We ran PET-MAD-S 1.6+D3(BJ) (machine-learned potential) on MgCd2ZnSe4 (Pmm2) and found that its frequency of the lowest Γ-point optical mode (negative values denote imaginary frequencies) is 42.39 cm^-1, its isotropic average of the lattice thermal conductivity tensor at 300 K is 6.375 W/(m·K) and its average κ_L at 300 K (isotopically pure) is 6.546 W/(m·K).

We ran B1WC on RbMgBi (P4/nmm) and found that its frequency of the lowest Γ-point optical mode (negative values denote imaginary frequencies) is 53.00 cm^-1.

We ran PET-OMat-S (machine-learned potential) on Ca2AgCd (P4/mmm) and found that its frequency of the lowest Γ-point optical mode (negative values denote imaginary frequencies) is 37.73 cm^-1.

When SnGe4C (I-4m2) (at 1 GPa) is calculated with DFT-HSE06, the frequency of the lowest Γ-point optical mode (negative values denote imaginary frequencies) is 57.33 cm^-1.

When Mg2Hg5S7 (R3m) (+3% shear strain between [0001] and [1-100]) is calculated with DFT-r2SCAN, the frequency of the lowest Γ-point optical mode (negative values denote imaginary frequencies) is 15.27 cm^-1.

When hcp Ar (P63/mmc) is calculated with rVV10, the frequency of the lowest Γ-point optical mode (negative values denote imaginary frequencies) is 50.48 cm^-1.

We ran DFT-PBEsol on KAlSe2 (I4/mcm) and found that its frequency of the lowest Γ-point optical mode (negative values denote imaginary frequencies) is 79.45 cm^-1, its mean electronic dielectric constant ε_∞ is 5.107, its isotropic average of the lattice thermal conductivity tensor at 300 K is 2.684 W/(m·K), its lattice thermal conductivity κ_⊥ (normal to c) at 300 K is 1.162 W/(m·K), its lattice thermal conductivity in the c direction at 300 K is 5.728 W/(m·K) and its average κ_L at 300 K (isotopically pure) is 2.738 W/(m·K).

We ran DFT-r2SCAN on B2NP (P-4m2) (+1.2% biaxial strain in the (110) plane) and found that its frequency of the lowest Γ-point optical mode (negative values denote imaginary frequencies) is 264.4 cm^-1, its isotropic average of the lattice thermal conductivity tensor at 300 K is 61.77 W/(m·K), its lattice thermal conductivity κ_⊥ (normal to c) at 300 K is 67.54 W/(m·K), its lattice thermal conductivity in the c direction at 300 K is 50.23 W/(m·K) and its average κ_L at 300 K (isotopically pure) is 64.66 W/(m·K).

We ran MACE-MPA-0 (machine-learned potential) on AgPt (P4/nmm) and found that its frequency of the lowest Γ-point optical mode (negative values denote imaginary frequencies) is 70.94 cm^-1.

We ran DFT-r2SCAN on CdHg2Mg2Te5 (R3m) and found that its frequency of the lowest Γ-point optical mode (negative values denote imaginary frequencies) is 17.56 cm^-1.

We ran DFT-r2SCAN on CaSnTe2 (P4/mmm) and found that its frequency of the lowest Γ-point optical mode (negative values denote imaginary frequencies) is -40.41 cm^-1.

When Ba6ZrSe5O3 (Fmm2) is calculated with DFT-r2SCAN, the frequency of the lowest Γ-point optical mode (negative values denote imaginary frequencies) is -71.64 cm^-1, the mean electronic dielectric constant ε_∞ is 4.696 and the polarization-averaged long-wavelength refractive index is 2.167.

When In2Ga2PSb3 (Cm) (at 3 GPa) is calculated with DFT-PBEsol, the frequency of the lowest Γ-point optical mode (negative values denote imaginary frequencies) is 31.05 cm^-1.

When BaNa2SnS2Se2 (C2) is calculated with DFT-PBEsol, the frequency of the lowest Γ-point optical mode (negative values denote imaginary frequencies) is 48.89 cm^-1.

When Ta4RhCu (Cmmm) is calculated with DFT-PBEsol, the frequency of the lowest Γ-point optical mode (negative values denote imaginary frequencies) is -50.72 cm^-1.

We ran DFT-r2SCAN on Ba5Bi2OSe (P4/mmm) (on the lattice of Ba5Bi2OTe) and found that its frequency of the lowest Γ-point optical mode (negative values denote imaginary frequencies) is -70.17 cm^-1.

We ran Tersoff (force field) on Ge7Si (Cm) (+4.5% shear strain between [100] and [010]) and found that its frequency of the lowest Γ-point optical mode (negative values denote imaginary frequencies) is 109.5 cm^-1.

We ran DFT-HSE06 on InAl3P3As (P3m1) and found that its frequency of the lowest Γ-point optical mode (negative values denote imaginary frequencies) is 58.90 cm^-1.

We ran DFT-PBEsol on Mg5VO6 (C2/m) and found that its frequency of the lowest Γ-point optical mode (negative values denote imaginary frequencies) is 263.8 cm^-1.

When zinc-blende CdSe (+3% uniaxial strain along [110], other dimensions held) is calculated with N12, the frequency of the lowest Γ-point optical mode (negative values denote imaginary frequencies) is 150.2 cm^-1.

When ScGe2 (Cmcm) is calculated with PET-OMat-S (machine-learned potential), the frequency of the lowest Γ-point optical mode (negative values denote imaginary frequencies) is 86.78 cm^-1.

We ran PET-OMat-S+D3(BJ) (machine-learned potential) on HgCd6SeTe6 (R3m) and found that its frequency of the lowest Γ-point optical mode (negative values denote imaginary frequencies) is 12.27 cm^-1, its isotropic average of the lattice thermal conductivity tensor at 300 K is 1.617 W/(m·K), its lattice thermal conductivity κ_⊥ (normal to c) at 300 K is 1.656 W/(m·K), its lattice thermal conductivity in the c direction at 300 K is 1.540 W/(m·K) and its average κ_L at 300 K (isotopically pure) is 1.630 W/(m·K).

When TiSi2C3 (P3m1) (at 15 GPa) is calculated with DFT-r2SCAN, the frequency of the lowest Γ-point optical mode (negative values denote imaginary frequencies) is 129.5 cm^-1, the isotropic average of the lattice thermal conductivity tensor at 300 K is 146.9 W/(m·K), the lattice thermal conductivity κ_⊥ (normal to c) at 300 K is 189.0 W/(m·K), the lattice thermal conductivity in the c direction at 300 K is 62.69 W/(m·K) and the average κ_L at 300 K (isotopically pure) is 170.5 W/(m·K).

When Rb4ClBr3 (Pm-3m) (+2.4% uniaxial strain along [110]) is calculated with PBEsol+D3(BJ), the frequency of the lowest Γ-point optical mode (negative values denote imaginary frequencies) is 27.75 cm^-1.

When Y4AsP2Se (P2/m) (+1.5% biaxial strain in the (001) plane, other dimensions held) is calculated with PET-OMat-S (machine-learned potential), the frequency of the lowest Γ-point optical mode (negative values denote imaginary frequencies) is 97.34 cm^-1.

When half-Heusler TiPdGe is calculated with DFT-PBEsol, the frequency of the lowest Γ-point optical mode (negative values denote imaginary frequencies) is 208.2 cm^-1, the mean electronic dielectric constant ε_∞ is 21.50, the polarization-averaged long-wavelength refractive index is 4.637 and the birefringence (n_e − n_o) is 0.000.

We ran r2SCAN+D3(BJ) on ordered In0.5Ga0.5S (R3m) (+1% uniaxial strain along [0001], other dimensions held) and found that its frequency of the lowest Γ-point optical mode (negative values denote imaginary frequencies) is 19.60 cm^-1.

We ran DFT-r2SCAN on Zn3In (I4/mmm) (on the lattice of Pd3In) and found that its frequency of the lowest Γ-point optical mode (negative values denote imaginary frequencies) is 50.58 cm^-1.

When HfNi4Au (F-43m) is calculated with DFT-PBEsol, the frequency of the lowest Γ-point optical mode (negative values denote imaginary frequencies) is 123.6 cm^-1.

When K2SnGeBr6 (R3) is calculated with DFT-r2SCAN, the frequency of the lowest Γ-point optical mode (negative values denote imaginary frequencies) is 30.30 cm^-1 and the polarization-averaged long-wavelength refractive index is 1.875.

When WIn2PO8 (Cmmm) is calculated with DFT-PBEsol, the frequency of the lowest Γ-point optical mode (negative values denote imaginary frequencies) is 83.76 cm^-1.

We ran SevenNet-0 (machine-learned potential) on Cu2Sb-type MnAlGe (+2% uniaxial strain along [001], other dimensions held) and found that its frequency of the lowest Γ-point optical mode (negative values denote imaginary frequencies) is 86.72 cm^-1.